First-principles data

PBEsol predicts that ordered Mg<sub>0.5</sub>Cd<sub>0.5</sub>S<sub>0.5</sub>Te<sub>0.375</sub>Se<sub>0.125</sub> (I4/mmm, no. 139) has an enthalpy of formation of -0.7 eV per atom.
r²SCAN+D3(BJ)-ATM gives RbLiCdS2 (C2/m) (remark: doubtful: it includes the strain energy of another functional's geometry) an enthalpy of formation of -1.3 eV per atom.
r2SCAN predicts that Fe<sub>2</sub>CoPtB<sub>2</sub> (Fmm2, no. 42) (remark: doubtful) has an enthalpy of formation of -0.1 eV per atom.
r2SCAN gives alpha-PbO2-type GeO2 (Pbcn) an enthalpy of formation of -1.8 eV per atom. As measured, GeO2 (phase not stated) has a formation enthalpy of -128.6 kcal/mol, or -1.859 eV/atom (298 K).
HSE06 predicts that Ti<sub>5</sub>Ru<sub>6</sub>Al (Immm, no. 71) (remark: doubtful: it includes the strain energy of another functional's geometry) has an enthalpy of formation of -1.0 eV per atom.
optB88-vdW predicts that TiNb<sub>2</sub>Si<sub>3</sub>Ge<sub>3</sub> (C2, no. 5) (remark: doubtful: it includes the strain energy of another functional's geometry) has an enthalpy of formation of -0.3 eV per atom.
PBEsol predicts that Fr<sub>2</sub>TaCl<sub>6</sub> (Fm-3m, no. 225) has an enthalpy of formation of -1.7 eV per atom.
PBEsol predicts that Ti<sub>3</sub>Ga<sub>2</sub>O (P4<sub>1</sub>32, no. 213) has an enthalpy of formation of -1.3 eV per atom.
TM predicts that an isolated sheet of Hf<sub>3</sub>S<sub>2</sub>SeTe<sub>3</sub> (Cm, no. 8) (1 layer) (remark: doubtful: it includes the strain energy of another functional's geometry) has an enthalpy of formation of -1.2 eV per atom.
SCAN+rVV10 gives Cs<sub>2</sub>GeCl<sub>4</sub>Br<sub>2</sub> (I4/mmm, no. 139) (remark: doubtful: it includes the strain energy of another functional's geometry) an enthalpy of formation of -1.6 eV per atom.
HSE06 predicts that ScZrTe (P4/nmm, no. 129) (remark: doubtful: it includes the strain energy of another functional's geometry) has an enthalpy of formation of -0.8 eV per atom.
HSE06 gives Ag<sub>2</sub>Cu<sub>7</sub> (R-3, no. 148) (remark: doubtful: it includes the strain energy of another functional's geometry) an enthalpy of formation of 0.1 eV per atom.